* Mg6Cu2Zn (Immm): DFT (r2SCAN) ⟨V_Bader⟩(Mg) 8.5 Å3, ⟨V_Bader⟩(Cu) 37.1 Å3, ⟨V_Bader⟩(Zn) 41.8 Å3
* Nb6PtSb (Pm-3): DFT (r2SCAN) ⟨V_Bader⟩(Nb) 16.1 Å3, ⟨V_Bader⟩(Pt) 23.3 Å3, ⟨V_Bader⟩(Sb) 23.0 Å3
* Bi6Ca5Sr5 (Amm2): r²SCAN+rVV10 ⟨V_Bader⟩(Sr) 24.0 Å3, ⟨V_Bader⟩(Ca) 16.8 Å3, ⟨V_Bader⟩(Bi) 56.0 Å3
* In3NiPt2Y3 (P-62m): DFT (r2SCAN) ⟨V_Bader⟩(Y) 15.2 Å3, ⟨V_Bader⟩(Ni) 17.7 Å3, ⟨V_Bader⟩(Pt) 28.7 Å3, ⟨V_Bader⟩(In) 22.8 Å3
* In2Mg3Zn (Ibam): DFT (r2SCAN) ⟨V_Bader⟩(Mg) 8.4 Å3, ⟨V_Bader⟩(Zn) 21.5 Å3, ⟨V_Bader⟩(In) 43.4 Å3
* Pt3Si2Sr (P6_3/mmc): DFT (r2SCAN) ⟨V_Bader⟩(Sr) 18.8 Å3, ⟨V_Bader⟩(Pt) 22.2 Å3, ⟨V_Bader⟩(Si) 13.0 Å3
* AlMn4Ta (F-43m): DFT (r2SCAN) ⟨V_Bader⟩(Ta) 16.1 Å3, ⟨V_Bader⟩(Mn) 13.3 Å3, ⟨V_Bader⟩(Al) 10.3 Å3
* Ge2TaZr2 (P4/mbm): DFT (r2SCAN) ⟨V_Bader⟩(Zr) 14.8 Å3, ⟨V_Bader⟩(Ta) 20.8 Å3, ⟨V_Bader⟩(Ge) 20.8 Å3
* ClFHRb3 (P2_1/m): r²SCAN+rVV10 ⟨V_Bader⟩(Rb) 28.7 Å3, ⟨V_Bader⟩(H) 22.6 Å3, ⟨V_Bader⟩(Cl) 38.3 Å3, ⟨V_Bader⟩(F) 19.4 Å3
* Hf3ZrPt12 (P4/mmm): DFT (r2SCAN) ⟨V_Bader⟩(Hf) 11.4 Å3, ⟨V_Bader⟩(Zr) 11.4 Å3, ⟨V_Bader⟩(Pt) 17.7 Å3
* ZnH2P2O7 (C2/c): DFT (r2SCAN) ⟨V_Bader⟩(Zn) 8.8 Å3, ⟨V_Bader⟩(H) 1.3 Å3, ⟨V_Bader⟩(P) 2.8 Å3, ⟨V_Bader⟩(O) 15.0 Å3
* Li4P2PdS8 (P-1): DFT (r2SCAN) ⟨V_Bader⟩(Li) 4.0 Å3, ⟨V_Bader⟩(Pd) 18.2 Å3, ⟨V_Bader⟩(P) 10.5 Å3, ⟨V_Bader⟩(S) 31.6 Å3
* Ba4Sb4Ti (P4_2/nmc): r²SCAN+rVV10 ⟨V_Bader⟩(Ba) 31.6 Å3, ⟨V_Bader⟩(Ti) 13.1 Å3, ⟨V_Bader⟩(Sb) 55.5 Å3
* Ca2F8Ru (C2/m): DFT (r2SCAN) ⟨V_Bader⟩(Ca) 11.4 Å3, ⟨V_Bader⟩(Ru) 10.5 Å3, ⟨V_Bader⟩(F) 14.4 Å3
* Ta2V3B6 (Cmmm): DFT (r2SCAN) ⟨V_Bader⟩(Ta) 12.6 Å3, ⟨V_Bader⟩(V) 8.9 Å3, ⟨V_Bader⟩(B) 8.8 Å3
* Al3Co4Sc (P4/mmm): DFT (r2SCAN) ⟨V_Bader⟩(Sc) 9.2 Å3, ⟨V_Bader⟩(Co) 17.6 Å3, ⟨V_Bader⟩(Al) 6.3 Å3
* Na3AlV2O8 (P-3m1): DFT (r2SCAN) ⟨V_Bader⟩(Na) 8.6 Å3, ⟨V_Bader⟩(Al) 3.2 Å3, ⟨V_Bader⟩(V) 7.3 Å3, ⟨V_Bader⟩(O) 15.6 Å3
* HoNa2O8PW (Ibca): DFT (r2SCAN) ⟨V_Bader⟩(Na) 9.8 Å3, ⟨V_Bader⟩(Ho) 12.2 Å3, ⟨V_Bader⟩(W) 11.7 Å3, ⟨V_Bader⟩(P) 2.7 Å3, ⟨V_Bader⟩(O) 17.2 Å3
* AgCuP2S6 (C2/c): DFT (r2SCAN) ⟨V_Bader⟩(Ag) 20.1 Å3, ⟨V_Bader⟩(Cu) 14.7 Å3, ⟨V_Bader⟩(P) 11.3 Å3, ⟨V_Bader⟩(S) 25.7 Å3
* In6NiSr (P4/mmm): DFT (r2SCAN) ⟨V_Bader⟩(Sr) 21.7 Å3, ⟨V_Bader⟩(Ni) 17.0 Å3, ⟨V_Bader⟩(In) 26.7 Å3
* BiS6Sc3 (P2_1/m): DFT (r2SCAN) ⟨V_Bader⟩(Bi) 20.3 Å3, ⟨V_Bader⟩(Sc) 10.3 Å3, ⟨V_Bader⟩(S) 26.5 Å3
* HBO2 (P21/c): r²SCAN+rVV10 ⟨V_Bader⟩(H) 1.4 Å3, ⟨V_Bader⟩(B) 1.4 Å3, ⟨V_Bader⟩(O) 15.3 Å3
* Cs2O13P4Sn (P-1): DFT (r2SCAN) ⟨V_Bader⟩(Cs) 36.7 Å3, ⟨V_Bader⟩(Sn) 9.5 Å3, ⟨V_Bader⟩(P) 2.9 Å3, ⟨V_Bader⟩(O) 17.1 Å3
* C11H8ClN3O (P-1): r²SCAN+rVV10 ⟨V_Bader⟩(C) 9.4 Å3, ⟨V_Bader⟩(H) 5.7 Å3, ⟨V_Bader⟩(O) 16.7 Å3, ⟨V_Bader⟩(N) 14.4 Å3, ⟨V_Bader⟩(Cl) 29.6 Å3
* BiLa3S6 (R-3): r²SCAN+rVV10 ⟨V_Bader⟩(La) 22.4 Å3, ⟨V_Bader⟩(Bi) 21.4 Å3, ⟨V_Bader⟩(S) 34.2 Å3
* GeNi4Sb3Sr2 (P-4m2): DFT (r2SCAN) ⟨V_Bader⟩(Sr) 18.0 Å3, ⟨V_Bader⟩(Ni) 15.9 Å3, ⟨V_Bader⟩(Ge) 20.3 Å3, ⟨V_Bader⟩(Sb) 25.8 Å3
* Fe2Ge2Sc (I4/mmm): DFT (r2SCAN) ⟨V_Bader⟩(Sc) 11.5 Å3, ⟨V_Bader⟩(Fe) 13.1 Å3, ⟨V_Bader⟩(Ge) 19.9 Å3
* Mg(BH4)2 (P42nm): DFT (r2SCAN) ⟨V_Bader⟩(Mg) 6.0 Å3, ⟨V_Bader⟩(B) 3.9 Å3, ⟨V_Bader⟩(H) 10.0 Å3
* NbNi2Ru (P4/mmm): DFT (r2SCAN) ⟨V_Bader⟩(Nb) 12.1 Å3, ⟨V_Bader⟩(Ni) 11.9 Å3, ⟨V_Bader⟩(Ru) 15.7 Å3
* As5BO20Pb6 (P-4): DFT (r2SCAN) ⟨V_Bader⟩(Pb) 22.8 Å3, ⟨V_Bader⟩(B) 1.1 Å3, ⟨V_Bader⟩(As) 7.8 Å3, ⟨V_Bader⟩(O) 15.8 Å3
* GaO5V2 (C2/c): r²SCAN+U ⟨V_Bader⟩(Ga) 8.7 Å3, ⟨V_Bader⟩(V) 7.9 Å3, ⟨V_Bader⟩(O) 14.1 Å3
* GeRu2Ta (I4/mmm): DFT (r2SCAN) ⟨V_Bader⟩(Ru) 16.2 Å3, ⟨V_Bader⟩(Ta) 12.5 Å3, ⟨V_Bader⟩(Ge) 13.6 Å3